Calculated properties

Task: estimate the HSE06-D3//r2SCAN+rVV10 result for SiH3Cl adsorbed on Si(111), with one H on each top Si atom (coverage 0.87 per nm², intact) (remark: not checked against measurements).
Answer: E_ads (negative for stable adsorption) -0.29 eV

Task: estimate the r²SCAN result for Si substituting for Cu at the coincidence interface of Al-terminated θ-CuAl2(001) with TiN(001) (solute coverage 1 atom per 0.72 nm², 1:4 coincidence cell, 0° rotation, TiN strained 0.3% and 0.3%) (remark: not checked against measurements; an idealized interface, with no sites tried inside the TiN).
Answer: E_seg^FS, substitutional solute from bulk CuAl2 to the CuAl2 fracture surface (negative = bound) 0.03 eV

Task: estimate the PBEsol ΔSCF on r2SCAN+rVV10 geometries result for a surface Mo atom (bonded to 10 Mo, and to C and O of the adsorbate; 0.1 Å above the adsorbate-free surface's top heavy atom; one of 6 alike) beside the adsorbed product of the step W(CO)5* → W(CO)4* + CO* (earlier: W(CO)6 dissociates at its bond to CO) on bare (110)-oriented molybdenum surface (coverage = 0.89/nm2) (remark: its lab check passed, but had no case like this; the product may have lower forms).
Answer: Mo 3d5/2 binding energy (referenced to the Fermi level, calibrated to one measured line) 227.79 eV and Mo 3d5/2 binding energy shift relative to the substrate peak -0.10 eV

Q: What does r2SCAN+rVV10 give for N-doped tetragonal (P42/nmc) ZrO2 with N on 3.12% of anion sites and charge-compensating O vacancies on 1.56% of O sites (epitaxially constrained to the polar phase's 0% biaxially strained (111) plane, in its own most stable orientation, Zr32O61N2 cell)?
A: The Z*(Zr), mean is 5.42 e, the Z*(O), mean is -2.73 e and the Z*(N), mean is -3.36 e.

Q: What does r²SCAN give for a Zn atom (bonded to 4 O; 2.40 Å from the defect) at interstitial H (charge +1; as a hydroxyl; nearest metals Zn at 2.4 Å, In at 2.6 Å, In at 2.7 Å, Ga at 2.9 Å and In at 3.4 Å) in amorphous InGaZnO4 of low density (5.53 g/cm³) (remark: such values missed their lab check; a learned potential made the glass; includes a lasting rearrangement of the glass)?
A: The ⁶⁷Zn quadrupole coupling constant (C_Q) is 27.8 MHz and the quadrupolar asymmetry parameter η_Q is 0.23.

Task: estimate the optB88-vdW//PBE0-D3(BJ) result for the gas-phase reaction Ir(EtCp)(CO)2 → Ir(EtCp)(CO) + CO (remark: not checked against measurements; a ground state's spin is unsure).
Answer: reaction enthalpy at 298 K 291.3 kJ mol⁻¹

Q: What does r2SCAN+rVV10 give for EtSH adsorbed on aminated monoclinic HfO2(001), with 3.8 bridging NH2 and 3.8 bridging OH per nm² (0.95 intact molecules per nm²) (remark: the surface is metastable, as it has a lower form)?
A: The adsorbate net charge from Bader analysis is 0.04 e and the adsorption-induced vacuum level shift is -0.60 eV.

Q: What does B3LYP-D4/C-PCM give for the fourth transition state in the aqueous cleavage of the Si-N bond of Si(NH2)3-N(SiH3)2 (a cluster model of silicon nitride) by HF with acetic acid (3 further explicit waters, etchant at 1 mol/L, its parts already together, associative path; at this point: H transfer)?
A: The r(Si–N_leaving) is 1.825 Å and the absolute value of the imaginary frequency is 612 cm^-1.

Task: estimate the binary-encounter-Bethe (BEB) theory on Hartree-Fock orbitals with an ωB97M-V threshold result for gaseous Te(NH2)2 (name: diamidotellurium) (remark: not checked against measurements).
Answer: k_iz (Maxwellian, T_e = 2 eV) 6.6e-16 m³/s, k_iz (Maxwellian, T_e = 3 eV) 4e-15 m³/s, k_iz (Maxwellian, T_e = 5 eV) 2e-14 m³/s and k_iz (Maxwellian, T_e = 10 eV) 8.4e-14 m³/s

Q: What does LC-ωPBE-D3(BJ)/SMD//B3LYP-D4 with no outer waters give for the aqueous conversion of [Zn(P2O7)(H2O)4]²⁻ (octahedral, singlet, ligand bound by 2 phosphoryl O) to [Zn(P2O7)(H2O)5]²⁻ (octahedral, singlet, ligand bound by 1 phosphoryl O) (balanced by liquid water; ligand, in any protonation state: pyrophosphate) (remark: not checked against measurements)?
A: The ΔG⦵ at 25 °C is 29.6 kJ mol⁻¹.

Q: What does rev-vdW-DF2//r2SCAN+rVV10 give for the reaction O-H* + MoCl5 → O-MoCl4* + HCl at a full inhibitor layer of trimethoxy(propyl)silane (bound by Si(nPr)(OMe)3 + H* → SiC5H13O2* + CH4O; 2.3 per nm²) on hydroxylated m-ZrO2(-111) slab carrying 4.5 bridging OH per nm² (supercell area of 1.33 nm²) (remark: not checked against measurements; a product has no bond to the surface, and might desorb; a surface atom is drawn up, over an unknown barrier; other bonds change too)?
A: The ΔE, separated reactants → adsorbed products is -0.50 eV and the ΔE_r for non-interacting reactants going to non-interacting products is 0.10 eV.

Task: estimate the PBE0-D3(BJ)//ωB97X-D3(BJ) result for the gas-phase electron-impact dissociative ionization e + CdH2 → CdH⁺ + H + 2e (remark: not checked against measurements).
Answer: thermochemical threshold at 0 K 10.53 eV

Task: estimate the PBEsol result for tetragonal (P42/nmc) ZrO2 with Lu on 3.12% of the cation sites and Nb on 3.12% of the cation sites (stress-free, one quasi-random Zr30LuNbO64 cell) (remark: the same calculation in r2SCAN+rVV10 missed its lab check).
Answer: energy above the polar orthorhombic phase (Pca2_1) 22.8 meV per formula unit

Task: estimate the transition-state theory on optB88-vdW//r2SCAN+rVV10 result for the reaction [CHO2]* + Hf(NMe2)4 → NMe2* + [CHO2]Hf(NMe2)3 (Hf(NMe2)4 = tetrakis(dimethylamido)hafnium) at a full inhibitor layer of HCOOH (bound by HCOOH + OH* → CHO2* + H2O; 4.1 per nm²), less one molecule per cell, on a-SiO2 (4.1 OH/nm²) (10 Pa gas pressure, 1.45 nm² cell) (remark: not checked against measurements; a higher saddle may lie on the way; one patch of a glass that a learned potential made; the slab has a lower form; with estimated vibrations).
Answer: log10 of the surface reaction rate constant relative to the adsorbed state, k in s⁻¹, T = 250 °C 4.3

Task: estimate the RPBE//rev-vdW-DF2 result for HCHO(ads) → HCO(ads) + H(ads) on CoAl(110) with mixed Al/Co termination.
Answer: energy barrier for the surface reaction from the adsorbed initial state 0.08 eV and apparent activation energy relative to the gas-phase reactant -0.82 eV

Task: estimate the DD-PBE0 on HSE06 geometries result for O on C's site next to a vacancy of C in 4H-SiC (space group P63mc) (4H polytype, charge +1, spin 1/2, on the hexagonal site of C and the quasi-cubic site of C, about Cs symmetry, nucleus: Si with 2 C at 2.02 to 2.03 Å and 3 Si at 2.35 to 2.63 Å, 2.62 Å from the atom with the most spin) (remark: the isotropic part lacks core polarization).
Answer: ²⁹Si isotropic hyperfine coupling constant 79.2 MHz and b(²⁹Si) (A∥ = a + 2b) -7.92 MHz